Calculated properties

Calculations on SrY3Se4 (space group Cmmm) with r2SCAN+rVV10 yield a VLT (10 nm film) of 85 %, a spectral width of the hyperbolic regime of 0.00 eV and an average interband contribution to Im(ε) in the 800–2500 nm range of 6.9.

Calculations on C16H10O10Zn2 (space group P-1) with r2SCAN+rVV10 yield an intralayer electron effective mass of 6.1 m_e, an electron DOS effective mass of 8.4 m_e, an effective conduction band density of states (300 K) of 6.1e+20 cm⁻³, an energy separation to the next conduction band of 0.49 eV, a hole effective mass mh* of 4.2 m_e and a hole effective mass parallel to the layers of 2.8 m_e.

Calculations on the Ca-Zn-In compound Ca2Zn6In (space group P-3m1) with DFT (r2SCAN) yield an abs(CQ) for Zn of 5.57 MHz, a highest zero-field quadrupole resonance frequency of the Zn nuclei of 1.66 MHz, a principal EFG component Vzz at the In site of 4.30 ×10²¹ V/m², an In quadrupolar asymmetry parameter ηQ of 0.00, an abs(CQ) for In of 80.3 MHz and a highest zero-field quadrupole resonance frequency of the In nuclei of 13.4 MHz.

With r2SCAN shifted to the HSE06 gap, we obtain for the zinc indium tin fluoride ZnIn2SnF6 (space group R-3) a zero-frequency electronic refractive index of 2.21, an ε_inf of 4.89, a refractive index n (λ = 589 nm) of 2.48, a Δn(λ → ∞) of 0.634, a Δn(589 nm) of 1.018 and a photon energy at which the direct absorption coefficient reaches 1 μm⁻¹ of 2.91 eV.

With DFT (r2SCAN), we obtain for TlBi2InO6 (space group R3) a principal EFG component Vzz at the Tl site of 21.6 ×10²¹ V/m², a Tl quadrupolar asymmetry parameter ηQ of 0.00, a principal EFG component Vzz at the In site of 6.45 ×10²¹ V/m², an In quadrupolar asymmetry parameter ηQ of 0.00, an abs(CQ) for In of 120 MHz and a highest zero-field quadrupole resonance frequency of the In nuclei of 20.1 MHz.

Calculations on the nickel vanadium selenide NiV2Se6 (space group C2/m) with r2SCAN+rVV10 yield a mean Bader atomic volume of nickel of 12.8 Å^3, a mean Bader atomic volume of vanadium of 9.3 Å^3 and a mean Bader atomic volume of selenium of 24.5 Å^3.

Calculations on the Ba-Ag-Zn compound BaAgZn2 (space group Cmcm) with DFT (r2SCAN) yield an avg. Bader charge (Ba) of 1.19 e, an avg. Bader charge (Ag) of -0.69 e and an avg. Bader charge (Zn) of -0.25 e.

Calculations on fcc protactinium metal with DFT (r2SCAN) yield a formation energy from the elements of 0.03 eV atom⁻¹.

With DFT (r2SCAN), we obtain for the Sr-Ag-Au compound Sr4Ag2Au5 (space group P2/m) a principal EFG component Vzz at the Ag site of 10.8 ×10²¹ V/m² and an Ag quadrupolar asymmetry parameter ηQ of 0.28.

With hybrid DFT (HSE06), we obtain for TlBa2CuHgO5 (space group I4mm) a calculated E_gap of 0.61 eV.

Calculations on the lead manganese bromide PbMn5Br12 (space group C2/m) with r2SCAN+U+rVV10 yield a dNN(Mn–Br) of 2.70 Å and a dNN(Pb–Br) of 2.99 Å.

Calculations on Li3Mg5GeBi3 (space group R3m) with r2SCAN+rVV10 yield a mean Bader atomic volume of lithium of 4.1 Å^3, a mean Bader atomic volume of magnesium of 8.1 Å^3, a mean Bader atomic volume of germanium of 55.0 Å^3 and a mean Bader atomic volume of bismuth of 62.0 Å^3.

Calculations on C12H10Br2 (space group C2/c) with r2SCAN+rVV10 yield a C44 of 7.9 GPa, a C55 of 9.3 GPa, a C66 of 2.4 GPa, a C15 of 5.3 GPa, a C25 of -2.2 GPa and a C35 of 1.5 GPa.

With r2SCAN+rVV10, we obtain for C18H15Cl3PSb (space group P-1) a VBM-referenced center of mass of the occupied H 1s partial DOS of -5.76 eV, a Cl 3p electron count per atom (filled states) of 5.5 and a VBM-referenced center of mass of the occupied Cl 3p partial DOS of -2.29 eV.

Calculations on the La-Al-Sn compound LaAlSn2 (space group P4/mmm) with DFT (r2SCAN) yield an unscreened free-carrier plasma energy ħω_p of 6.07 eV, a smallest principal Drude plasma energy ħω_p of 5.72 eV, a lowest plasmon excitation energy of 13.48 eV, a LSPR quality factor −ε′/ε″ (λ = 633 nm) of 0.89, an opaque-surface solar absorptance α_sol of 25 % and a VLT (10 nm film) of 22 %.

Calculations on PbCu2(SeO3)2Br2 (space group Cmcm) with DFT (r2SCAN) yield a dNN(Se–O) of 1.71 Å, a dNN(Cu–O) of 1.93 Å, a dNN(Pb–O) of 2.77 Å and a dNN(Pb–Br) of 3.04 Å.

Calculations on the potassium barium phosphide KBa2P (space group R3m) with r2SCAN+rVV10 yield a magnetic moment per atom of 0.19 μB per atom.

With DFT (r2SCAN), we obtain for TbCu(SO4)(OH)3 (space group Pnma) a C44 of 42.4 GPa, a C55 of 40.9 GPa and a C66 of 33.0 GPa.

With r2SCAN+rVV10, we obtain for the calcium lead uranium sulfide CaPb2US6 (space group P21/c) a volume of 25.2 A^3/atom.

Calculations on Al3AsTe3 (space group Cm) with r2SCAN+rVV10 yield a C46 of 6.4 GPa.

Calculations on Mn2(PO4)(P2O7) (space group P-1) with hybrid DFT (HSE06) yield a calculated Eg^dir of 1.90 eV.

With DFT (r2SCAN), we obtain for FePt2Cu (space group Pmmm) a d ln M/d ln V of 0.36 and a hydrostatic bulk modulus of 218 GPa.

Calculations on the Cu-Au compound CuAu6 (space group R-3m) with DFT (r2SCAN) yield a mean Bader atomic volume of copper of 11.7 Å^3 and a mean Bader atomic volume of gold of 17.7 Å^3.

Calculations on the barium gold antimonide BaAu2Sb2 (space group P21/m) with r2SCAN+rVV10 yield a mean Bader atomic volume of barium of 26.7 Å^3, a mean Bader atomic volume of gold of 25.8 Å^3 and a mean Bader atomic volume of antimony of 26.5 Å^3.